{"formula": "ZnSnF6", "sg": "R-3", "xc": "HSE06", "lattice thermal conductivity along the most conductive direction at 300 K from the Boltzmann transport equation with HSE06 [W/m·K]": 3.77}
{"formula": "SrGeO3", "sg": "Pm-3m", "xc": "PBE0", "formation energy from the elements [eV/atom]": -2.28}